DFT results

ScAl3 [Pm-3m], randomly distributed Mo_Sc substitutional defects, 48% of Sc sites, equivalent to 12.0 per 100 total lattice sites by LDA on PBEsol geometries => g(E_F), electronic density of states per atom at the Fermi level 0.52 states/(eV atom)
AlSc2 [P63/mmc], vacancies created by randomly removing Sc atoms, 9% of Sc sites, equivalent to 5.9 per 100 total lattice sites by DFT (PBEsol) (remark: many defects may have changed form on relaxing) => g(E_F), electronic density of states per atom at the Fermi level 1.0 states/(eV atom)
AlTi [P4/mmm], freestanding 2.31 nm (111) film, 10 atomic layers thick, indices refer to the four-atom unit cell by PBEsol on rescaled r2SCAN geometries (remark: a lower magnetic state may have been missed; functionals differ widely on its moments) => g(E_F), electronic density of states per atom at the Fermi level 0.946 states/(eV atom)
Mo [Im-3m], randomly distributed Sn_Mo substitutional defects, defect-to-lattice-site ratio 6.0:100 by DFT (PBEsol) => g(E_F), electronic density of states per atom at the Fermi level 0.57 states/(eV atom)
TiSi2 [Fddd], randomly distributed W_Ti substitutional defects, 9% of Ti sites, equivalent to 2.9 per 100 total lattice sites by LDA on PBEsol geometries => g(E_F), electronic density of states per atom at the Fermi level 0.30 states/(eV atom)
Al2Au [Fm-3m], freestanding 0.85 nm (110) film, number of atomic layers N = 4 by RPBE on rescaled r2SCAN geometries => g(E_F), electronic density of states per atom at the Fermi level 0.459 states/(eV atom)
amorphous solid W48B12N40, quenched from the melt by r2SCAN on PBEsol geometries (remark: some light atoms bonded to each other; not fully relaxed; a learned potential made the glass) => total DOS per atom at the Fermi energy 0.33 states/(eV atom)
Ru [P63/mmc], randomly distributed Ga_Ru substitutional defects, defect-to-lattice-site ratio 3.1:100 by DFT (PBEsol) => g(E_F), electronic density of states per atom at the Fermi level 0.81 states/(eV atom)
amorphous solid Ru30Ta45N25, quenched from the melt by DFT (PBEsol) (remark: a learned potential made the glass) => total DOS per atom at the Fermi energy 0.56 states/(eV atom)
OsSi [Pm-3m], isolated [110] wire in vacuum, 1.18 nm in diameter,, modeled as a periodic Os18Si18 cell of 36 atoms by PBEsol + non-self-consistent spin-orbit coupling on rescaled r2SCAN geometries (remark: functionals differ widely on its moments; its moments gain little, and may vanish with more k-points) => g(E_F), electronic density of states per atom at the Fermi level 0.748 states/(eV atom)
AlIr [Pm-3m], randomly distributed W_Ir substitutional defects, 12% of Ir sites, equivalent to 6.1 per 100 total lattice sites by DFT (PBEsol) => g(E_F), electronic density of states per atom at the Fermi level 0.25 states/(eV atom)
Ti [P63/mmc], free-standing 1.16 nm diameter [2-1-10] nanowire, 18 atoms per repeat by DFT (r2SCAN) (remark: partly reconstructed from the ideal cut; a lower magnetic state may have been missed; magnetic here, unlike the bulk, perhaps spuriously) => g(E_F), electronic density of states per atom at the Fermi level 0.850 states/(eV atom)